| Formula | Symmetry | Case | Method | Remark | Result |
|---|---|---|---|---|---|
| Ag2CdZn3Ga2S8 | P1 | Ag vacancy, site 1a at 0 0 0 | r2SCAN with HSE06 band edges | further charges may be stable | number of unpaired electrons per defect of charge 0 1; number of unpaired electrons per defect of charge -1 0.00 |
| CdP₂ | I4₁22, No. 98 | P vacancy | r2SCAN with HSE06 band edges | further charges may be stable | (+/-) charge transition level above the VBM 1.26 eV; (+/-) charge transition level below the CBM 0.11 eV |
| chalcopyrite ZnSiP₂ | - | P antisite on the Zn site | r2SCAN with HSE06 band edges | - | (3+/2+) charge transition level above the VBM 0.15 eV; (3+/2+) charge transition level below the CBM 1.83 eV; (2+/+) charge transition level above the VBM 0.60 eV; (2+/+) charge transition level below the CBM 1.39 eV; (+/0) charge transition level above the VBM 1.31 eV; (+/0) charge transition level below the CBM 0.68 eV |
| K2NaMnO4 | Fddd | (101) surface, ending in K over Na, from the bulk band edges | r2SCAN+U | - | IP 3.9 eV |